{"formula": "Mo2TiS8", "sg": "C2/m", "xc": "r2SCAN+rVV10", "average Ti-site bond length (6 nearest neighbors) [angstrom]": 2.410}
{"formula": "Ta2TiScO8", "sg": "P2", "xc": "DFT-r2SCAN", "average Ti-site bond length (6 nearest neighbors) [angstrom]": 2.054}
{"formula": "TiPt2TeSe5", "sg": "Cm", "xc": "DFT-PBEsol", "average Ti-site bond length (6 nearest neighbors) [angstrom]": 2.586}
{"formula": "TiPdTe4", "sg": "Cm", "xc": "r2SCAN+rVV10", "average Ti-site bond length (6 nearest neighbors) [angstrom]": 2.755}